MACE-MPA-0 (machine-learned potential) gives the (11-20) surface plane of rhombohedral Pt2CuZn (R-3m, rhombohedral) (6.9 Å slab) a γ_surf of 1.5 J m-2.
MACE-MPA-0 (machine-learned potential) predicts that orthorhombic InGa2As2Sb (Imm2, orthorhombic) has an elastic Debye temperature θ_D of 231.9 K.
hybrid DFT (HSE06) predicts that a neutral Sn-on-Si antisite (site 5 of 7) in Si7GeSn6 (Imm2) (28-atom cell) has a calculated max. energy gap near E_F of 0.302 eV and a calculated E_LUMO − E_HOMO of 0.302 eV.
DFT (PBEsol) predicts that orthorhombic LuInO3 (Pnma, orthorhombic) has a calculated energy gap of 2.5 eV.
PBEsol+DMFT gives neutral interstitial F (F_{i}) in trigonal W2V2S5Se3 (P3m1, trigonal) (36-atom simulation cell) a maximum dynamically screened moment of a d shell in the paramagnetic state of 0.543 Bohr magnetons and a maximum instantaneous local moment of a d shell of 1.849 Bohr magnetons.
DFT (r2SCAN) gives the (11-20) surface plane of rhombohedral SrMgAgZn (R3m, rhombohedral) (4.7 Å slab) a calculated energy gap of 0.0 eV.
PET-OMat-S (machine-learned potential) gives W substituting for In in AgInSe2 (R-3m) (1 in 7) a substitutional energy of 1.8 eV.
hybrid DFT (HSE06) predicts that an In-on-Ge substitution (In_{Ge}) in tetragonal germanium diselenide (I-42d, tetragonal) (1 out of 16) has a substitutional energy of 0.7 eV.
PET-OMat-S (machine-learned potential) gives LaPd4Al2 (I4/mmm) a Voigt–Reuss–Hill shear modulus of 32.61 GPa, a Young's modulus (Voigt–Reuss–Hill average) of 89.62 GPa, a C11 of 187.3 GPa, a C12 of 111.0 GPa, a C13 of 67.93 GPa and a C33 of 200.9 GPa.
DFT (PBEsol) predicts that the (11-20) surface plane of rhombohedral ScZrPSe (R3m, rhombohedral) (9.2 Å slab) has a calculated energy gap of 0.0 eV.
hybrid DFT (HSE06) gives the neutral H vacancy (V_{H}) (site 1 of 4) in orthorhombic KH8N3 (C222_1, orthorhombic) (48-atom simulation cell) a calculated max. energy gap near E_F of 2.728 eV, a calculated E_LUMO − E_HOMO of 2.728 eV, a total spin moment per cell of 1 Bohr magnetons and a max. atomic spin moment m_s of 0.293 Bohr magnetons.
vdW-DF2 gives the (10-10) surface plane of trigonal KFeMo2O8 (P-3m1, trigonal) (9.8 Å slab) a magnetic moment per atom of 0.2 μ_B/atom.
DFT (PBEsol) predicts that Ni substituting for Pd in PdBiSe (P213) (1 in 8) has an electronic DOS in a window of about ±0.4 eV centered on the Fermi energy of 0.429 states/eV per atom.
DFT (PBEsol) gives the (10-10) surface plane of hexagonal HfNiGe (P6_3mc, hexagonal) (10.5 Å slab) a WF of 4.9 eV.
r2SCAN+rVV10 gives a Ni-on-Ti substitution (Ni_{Ti}) (next to 9 Pd and 5 Ti) in tetragonal Ti3Pd5 (P4/mmm, tetragonal) (1 out of 12) an electronic DOS in a window of about ±0.4 eV centered on the Fermi energy of 0.630 states/eV per atom.
DFT-LDA gives the (11-20) surface plane of trigonal TlPtAsO6 (P312, trigonal) (10.2 Å slab) an electron affinity of 6.9 eV.
DFT (PBEsol) predicts that Hg substituting for Al (site 4 of 6) in ScAl3N4 (P3m1) (1 in 18) has a substitutional energy of 6.2 eV.
vdW-DF2 gives the (001) surface plane of tetragonal YRu4P2 (P4_2/mnm, tetragonal) (7.5 Å slab) (remark: doubtful: it includes the strain energy of another functional's geometry) a γ_surf of 1.7 J m-2.
hybrid DFT (HSE06) predicts that the (11-20) surface plane of rhombohedral ZnHfN2 (R-3m, rhombohedral) (8.3 Å slab) has an average nearest-neighbour interatomic distance of 1.890 Å, an extent of the slab's atomic coordinates along the surface normal of 6.881 Å and a minimum atomic pair distance r_min of 1.809 Å.
MACE-MPA-0 (machine-learned potential) predicts that rhombohedral LaYO2 (R-3m, rhombohedral) has a B_0 of 102 GPa.
DFT (PBEsol) predicts that a neutral Sb-on-Bi antisite defect (Sb_{Bi}) in tetragonal K2Ca2SbBi (P4mm, tetragonal) (24 atoms per supercell, pure elements as reference) has an E_form of -0.3 eV.
r2SCAN+D3(BJ) predicts that F substituting for O in Ca6Ge2O (P21/c) (1 in 4) has a calculated max. energy gap near E_F of 0.616 eV and a calculated E_LUMO − E_HOMO of 0.000 eV.
DFT (PBEsol) gives In substituting for Pd in MgPt5Pd2 (C2/m) (1 in 8) (remark: doubtful) a substitutional energy of -1.3 eV.
hybrid DFT (HSE06) predicts that the (10-10) surface plane of trigonal TaCrN (P31m, trigonal) (13.1 Å slab) has a magnetic moment per atom of 0.8 μ_B/atom.
DFT (r2SCAN) gives a Hf-on-Y substitution (Hf_{Y}) in rhombohedral YScSb2 (R-3m, rhombohedral) (1 out of 7) an electronic DOS in a window of about ±0.4 eV centered on the Fermi energy of 0.180 states/eV per atom.
hybrid DFT (HSE06) predicts that the (010) surface plane of monoclinic Cu2HgSiS3Se (Cm, monoclinic) (15.5 Å slab) has a calculated lowest direct band-gap energy E_dir of 1.806 eV.
r2SCAN+SOC predicts that the (100) surface plane of orthorhombic NbWMo4 (Cmm2, orthorhombic) (6.3 Å slab) has a WF of 3.9 eV.
DFT (r2SCAN) gives the (001) surface plane of monoclinic Ti3Rh2Pt2 (C2/m, monoclinic) (6.3 Å slab) a calculated energy gap of 0.0 eV.
hybrid DFT (HSE06) predicts that the (100) surface plane of tetragonal Ti5WZn2 (I4/mmm, tetragonal) (9.0 Å slab) has an electronic DOS in a window of about ±0.2 eV centered on the Fermi energy of 0.877 states/eV per atom.
mBEEF gives a P-on-Se substitution (P_{Se}) (3-fold site) in trigonal BiSb5Se2Te7 (P3m1, trigonal) (1 out of 6) (remark: doubtful: it includes the strain energy of another functional's geometry) a substitutional energy of 1.4 eV.
DFT (PBEsol) gives the (100) surface plane of tetragonal Sn5SSe4 (I4/mmm, tetragonal) (8.4 Å slab) an electron affinity of 3.9 eV.
DFT (r2SCAN) predicts that the (100) surface plane of tetragonal In4AlAs5 (I-4, tetragonal) (4.7 Å slab) (remark: doubtful) has a WF of 4.4 eV.